β-Si3N4(0001) with 6.0 Cl and 6.0 NH per nm², etch step (*N)2(*NH)SiCl + HF(g) + HF(g) → (*N)2(*NH)SiF + HCl(g) + HF(g) (HF replacing Cl, with a second HF as the proton's relay), 1.50 nm² cell by transition-state theory on HSE06-D3(BJ)//r2SCAN+rVV10 with a ωB97M-V cluster correction (remark: r2SCAN+rVV10 missed its lab check on barriers) → log10 of the forward rate constant (s⁻¹) at 25 °C, starting from the adsorbed reactant -19.2, log10 of the forward rate constant (s⁻¹) at 250 °C, starting from the adsorbed reactant -6.6, log10 of the forward rate constant (s⁻¹) at 600 °C, starting from the adsorbed reactant 0.0
otherwise hydrogen-terminated Si(001) 2x1 surface, reaction GeH2* → Ge* + H2(g) (elimination from an adsorbed fragment; the group's H leaves with one of its own H atoms) bridging neighbouring atoms of two dimers in one row (Si and Si), 2.36 nm² supercell by transition-state theory on rev-vdW-DF2//r2SCAN+rVV10 (remark: not checked against measurements) → lg(k/s⁻¹) at 400 °C 3.1, lg(k/s⁻¹) at 600 °C 5.6, lg(k/s⁻¹) at 800 °C 7.2, lg(k/s⁻¹) at 1000 °C 8.2
low-cristobalite SiO2(101) with 4.9 single silanol groups per square nanometre, reaction O-H* + B(OEt)3 → O-B(OEt)2* + EtOH (first ligand exchange), 1.63 nm² supercell by transition-state theory on r2SCAN+rVV10 (remark: this method missed its lab check on barriers; a higher saddle may lie on the way) → base-10 logarithm of the rate constant (s⁻¹) at 100 °C, with the adsorbed state as the initial state 0.0, base-10 logarithm of the rate constant (s⁻¹) at 200 °C, with the adsorbed state as the initial state 2.4, base-10 logarithm of the rate constant (s⁻¹) at 300 °C, with the adsorbed state as the initial state 4.0, base-10 logarithm of the rate constant (s⁻¹) at 400 °C, with the adsorbed state as the initial state 5.0
otherwise clean Si0.5Ge0.5(001)-(2×1) coherently strained to Si (−2.0% strain), reaction SiH2Cl* → SiH2* + Cl* (decomposition of an adsorbed fragment; the group's Cl moves to a surface Si atom that is three or more bonds from its site, and its Si atom bonds to a surface Ge atom that is two bonds from its site) at the two atoms of one dimer (Si-SiH2Cl and Si-Cl), 2.36 nm² supercell by transition-state theory on HSE06-D3(BJ)//r2SCAN+rVV10 (remark: r2SCAN+rVV10 missed its lab check on barriers; a state with two lone dangling bonds may have a lower, spin-polarized form; one random arrangement of the alloy; the reference surface relaxed to a lower form) → lg(k/s⁻¹) at 400 °C 5.3, lg(k/s⁻¹) at 600 °C 6.9, lg(k/s⁻¹) at 800 °C 7.8, lg(k/s⁻¹) at 1000 °C 8.5
adsorbate-free Ru(0001), reaction Cl* + H* → HCl (ligand's removal by adsorbed hydrogen; following HCl → Cl* + H*), 1.01 nm² supercell by transition-state theory on rev-vdW-DF2//r2SCAN+rVV10 (remark: not checked against measurements; the products lie above the transition state) → lg(k/s⁻¹) at 100 °C -12.5, lg(k/s⁻¹) at 200 °C -6.7, lg(k/s⁻¹) at 300 °C -2.9, lg(k/s⁻¹) at 400 °C -0.3
otherwise clean germanium(111)-2×2 with adatoms, reaction Cl* + H* → HCl(g) (recombinative desorption) at an adatom and the nearest rest atom (Ge-Cl and Ge-H), 1.66 nm² supercell by transition-state theory on rev-vdW-DF2//r2SCAN+rVV10 (remark: r2SCAN+rVV10 missed its lab check on barriers; the products lie above the transition state) → lg(k/s⁻¹) at 300 °C 5.0, lg(k/s⁻¹) at 400 °C 6.3, lg(k/s⁻¹) at 500 °C 7.2
H-passivated 4H-SiC(0001) surface with bilayer steps, reaction H* + H* → H2(g) (recombinative desorption) at an atom of a step's edge and the lower terrace's nearest (C-H and Si-H), 2.62 nm² supercell by transition-state theory on r2SCAN+rVV10 (remark: this method missed its lab check on barriers) → lg(k/s⁻¹) at 1100 °C 1.4, lg(k/s⁻¹) at 1350 °C 3.5, lg(k/s⁻¹) at 1600 °C 5.1
H-passivated Si0.75Ge0.25(001)-2×1, except at the reaction site, reaction SiH2Cl2(g) → SiH2Cl* + Cl* (dissociative adsorption) at the two atoms of one dimer (bare Si and bare Si), 2.41 nm² supercell by transition-state theory on r2SCAN+rVV10 (remark: this method missed its lab check on barriers; one random arrangement of the alloy) → base-10 logarithm of the rate constant (s⁻¹) at 800 °C, with the adsorbed state as the initial state 11.5, base-10 logarithm of the rate constant (s⁻¹) at 1000 °C, with the adsorbed state as the initial state 11.5
hydroxylated α-Al2O3(0001), with 15.3 bridging OH per nm², reaction O-H* + AlMe3 → O-AlMe2* + CH4 (first ligand exchange), 1.37 nm² cell by transition-state theory on r2SCAN+rVV10 (remark: this method missed its lab check on barriers) → base-10 logarithm of the rate constant (s⁻¹) at 100 °C, with the adsorbed state as the initial state 2.9, base-10 logarithm of the rate constant (s⁻¹) at 200 °C, with the adsorbed state as the initial state 4.9, base-10 logarithm of the rate constant (s⁻¹) at 300 °C, with the adsorbed state as the initial state 6.3, base-10 logarithm of the rate constant (s⁻¹) at 400 °C, with the adsorbed state as the initial state 7.2
clean Si(001)-(2×1) surface, reaction BH3(g) → BH2* + H* (dissociative adsorption; BH2 goes to the Sb atom and H to the Si atom) at the two atoms of one dimer (bare Si and bare Sb), 2.36 nm² supercell by transition-state theory on r2SCAN+rVV10 (remark: this method missed its lab check on barriers; a higher saddle may lie on the way; the adsorbed state is at another site) → base-10 logarithm of the rate constant (s⁻¹) at 400 °C, with the adsorbed state as the initial state 1.9, base-10 logarithm of the rate constant (s⁻¹) at 600 °C, with the adsorbed state as the initial state 4.6, base-10 logarithm of the rate constant (s⁻¹) at 800 °C, with the adsorbed state as the initial state 6.3, base-10 logarithm of the rate constant (s⁻¹) at 1000 °C, with the adsorbed state as the initial state 7.5
a-HfO2 with 6.7 OH/nm², reaction O-H* + HfCl4 → O-HfCl3* + HCl (first ligand exchange), 1.19 nm² supercell by transition-state theory on ωB97M-V//r2SCAN+rVV10 (remark: r2SCAN+rVV10 missed its lab check on barriers; one patch of a glass that a learned potential made; the products lie above the transition state) → base-10 logarithm of the rate constant (s⁻¹) at 100 °C, with the adsorbed state as the initial state -4.6, base-10 logarithm of the rate constant (s⁻¹) at 200 °C, with the adsorbed state as the initial state -1.1, base-10 logarithm of the rate constant (s⁻¹) at 300 °C, with the adsorbed state as the initial state 1.2, base-10 logarithm of the rate constant (s⁻¹) at 400 °C, with the adsorbed state as the initial state 2.8